Compound & Method & Interfacial energy [J/m^2] \\
\hline
TiIr$_{3}$ on top of c-BN(110) & DFT (r2SCAN) & 3.53 \\
Pd2Si on AlGaN2(0001) & DFT (r2SCAN) & 1.87 \\
NiSi on top of Si(111), with Sc segregated at the interface & DFT (r2SCAN) & 0.73 \\
LaS on top of GaN(000$\bar{1}$) & DFT (r2SCAN) & 1.19 \\